RhTa2Zr2 (space group I4/mmm) / DFT-PBEsol / cell volume per atom 18.2 Å³ per atom
Mg3Hf2TiN6 (space group C2/m), (100) surface, 19.8 Å film / DFT-HSE06 / calculated minimum vertical band gap 1.925 eV
V2Ta3Ti3C4 (space group P3m1) / DFT-r2SCAN / density of states within about 0.4 eV of the Fermi energy 0.544 states/eV per atom / spin polarization near the Fermi level 23.38 % / maximum atom-resolved spin moment 1.950 μ_B
Ni5V (space group Cmmm) / DFT-PBEsol / cell volume per atom 10.6 Å³ per atom
A15 GaNb3 / rSCAN / formation energy -0.24 eV/atom
AlRh3(100) slab (space group I4/mmm), 5.7 Å film / DFT-r2SCAN / work function φ 4.89 eV
LiCl2 (space group P-1) / SG4 (remark: doubtful: it includes the strain energy of another functional's geometry) / formation energy -1.16 eV/atom
CrCoB (space group Fmmm), (110) surface, 3.5 Å film / DFT-r2SCAN (remark: doubtful: differences from other cells or methods may come from unequal k-meshes, smearings or other settings) / maximum atom-resolved spin moment 2.966 μ_B
CoTa4P (space group P4/mcc), substitutional tellurium on the phosphorus site (Te_P), 1 in 4 / DFT-HSE06 (remark: doubtful: it includes the strain energy of another functional's geometry) / substitution energy 3.66 eV
SnIn2Au2Pd3(11-20) slab (space group R3m), 8.8 Å film / PET-OMAD-S (machine-learned potential) (remark: doubtful: the cells may differ in a second way, such as a distortion that only some of them made, so their differences needn't come from the stated change) / surface energy per unit area 0.85 J m-2
RhIr2Fe(100) slab (space group I4/mmm), 7.6 Å film / HSE03 (remark: doubtful: it includes the strain energy of another functional's geometry) / surface energy per unit area 2.80 J m-2
Ag2K2GeS4(001) slab (space group Fddd), 15.5 Å film / DFT-r2SCAN / E_vac − E_VBM 5.06 eV
Cu6Ni4RuCo (space group Cm) / DFT-PBEsol / formation energy 0.08 eV/atom
AgCu5 (space group Amm2), (010) surface, 6.6 Å film / r2SCAN+D3(BJ) / density of states within about 0.2 eV of the Fermi energy 0.267 states/eV per atom
C54 TiSi2 (space group Fddd), Li substituting for Ti, 12.5% Li / r2SCAN+D3(BJ)-ATM / density of states within about 0.4 eV of the Fermi energy 0.361 states/eV per atom
PtTaSSe3 (space group P3m1), substitutional antimony on the selenium site (Sb_Se) (site 3 of 3), 1 in 12 / rVV10 / substitution energy 0.68 eV
Ni2Co2Ru3(010) slab (space group Cm), 3.9 Å film / DFT-r2SCAN (remark: doubtful) / work function φ 4.33 eV
Ba2AgGa4Ge3 (space group C222), Tl substituting for Ga (site 1 of 3), 1 in 12 / DFT-r2SCAN / density of states within about 0.4 eV of the Fermi energy 0.333 states/eV per atom
IrV9(010) slab (space group C2/m), 8.4 Å film / DFT-PBEsol / work function φ 4.82 eV
chalcopyrite zinc silicon phosphide / DFT-HSE06 / calculated band gap E_g 2.03 eV; vs expt.: band gap = 2.13 eV (77 K, pseudodirect or indirect, weak, E perpendicular to c, possibly defect-related, absorption)
η-Fe5Si3 / PBEsol+DMFT / largest paramagnetic-state d-shell local moment at long times 1.048 μ_B / largest instantaneous d-shell magnetic moment 1.985 μ_B
Ga2In4Se5S (space group P3m1), neutral indium vacancy (V_In) (site 2 of 4), 36-atom cell / r2SCAN+D3(BJ)-ATM / total spin moment m_s of the cell 0.998 μ_B / maximum atom-resolved spin moment 0.204 μ_B
Mo3Ga3B (space group Imm2) / DFT-r2SCAN / D_calc 8.713 g/cc / mean nearest-neighbour distance 2.318 Å / a 3.176 Å / length of lattice vector b 3.889 Å / c-axis length 15.67 Å / average distance from B to its 2 nearest neighbors 2.141 Å
HfZr6In (space group P4/mmm) / TM / density of states within about 0.4 eV of the Fermi energy 1.219 states/eV per atom